{"formula": "Li atom occupying an Ir site in amorphous Ir45Ta55", "case": "average over sites", "xc": "PBEsol on r2SCAN geometries", "remark": "the same calculation in r2SCAN missed its lab check; a learned potential made the glass; only 1 site gave a value; sites were chosen for an easy hop of the host's atom", "vacancy-assisted diffusion activation energy measured from the Ir self-diffusion value (difference of migration barriers, less the binding to the vacancy) [eV]": 0.07}